{"formula": "La2O3", "sg": "P-3m1", "case": "Pt migration by the interstitial mechanism, hexagonal, charge +2", "xc": "HSE06", "migration barrier (within the (0 0 1) plane) [eV]": 2.00}